{"compound": "SnGeSi2O8", "space_group": "P1", "system": "(001) biaxial strain, ε = +1%", "method": "HSE06@PBE", "computed energy gap [eV]": 4.87}
{"compound": "Li2BaTa2O7 (lithium barium tantalum oxide)", "space_group": "I4/mmm", "method": "PBE0@PBE", "computed energy gap [eV]": 4.69}
{"compound": "In2Al3N5 (indium aluminum nitride)", "space_group": "R3m", "system": "(0001) biaxial strain, ε = +1%", "method": "mBJ", "computed energy gap [eV]": 1.86}
{"compound": "AlGa3N4 (aluminum gallium nitride)", "space_group": "P3m1", "system": "-1.5% uniaxial strain parallel to [11-20]", "method": "GW (G0W0 from PBE)", "computed energy gap [eV]": 3.55, "experimental value": "Al0.25Ga0.75N (alloy, amorphous): optical gap 4.1 eV (film, from transmission cutoff near 300 nm, UV-visible transmission)"}